Calculated properties

compound, space group, system, theory, remark, result
GaInZnO₄, R3m, F interstitial defect (Fᵢ), r2SCAN with HSE06 band edges, a lower state may be missing; a further charge may be stable, "maximum stable charge state, q_max 0.00 e; minimum stable charge state -1 e"
amorphous In-Zn-O with In:Zn = 1:3, -, "Zn atom (bonded to 4 O at 1.97 to 2.04 Å), melt-quench model no. 1, without defects", HSE06 on r2SCAN geometries, "such values missed their lab check; a learned potential made the glass; the sign means little, as η is near 1", zinc-67 quadrupolar coupling C_Q 14.2 MHz
unsupported (011) nanosheet comprising 8 cationic layers of orthorhombic Pca21-HfO₂, -, "4 adsorbed H₂O per face in a 37 Å² cell, negative face given 1 H⁺ taken from the positive face, polar direction c", r2SCAN on r2SCAN+rVV10 geometries, not checked against measurements, "specific surface energy (mean of both faces, relative to the crystal and free H2O at 0 K) -0.45 J/m²; relative energy (references: bulk monoclinic P21/c and free H₂O, 0 K) -67.7 meV per cation; ΔE_bulk of the parent phase relative to the m-phase (P21/c) 61.7 meV per cation"
"Ti-substituted SnO₂ (P42/mnm, Sn-site dopant fraction x = 4.17%, N_Ti = 1.1×10²¹ cm⁻³)", -, "without spin-orbit coupling, periodic arrangement of neutral dopant atoms, undoped bulk r2SCAN cell dimensions", LAK on r2SCAN geometries, not checked against measurements, "folding-corrected conduction band slope dE/dk relative to the undoped band's, at the energy one electron per dopant would fill up to 0.93; spectral weight of the unfolded conduction band at the hypothetical EF for n = N_dopant 93 %; Ti-derived fraction of the conduction band (CB) at the nominal Fermi level for one electron per impurity 1.7 %; wavefunction weight of the undoped conduction band on the replaced atom, at the nominal Fermi level for one electron per impurity atom 2.3 %"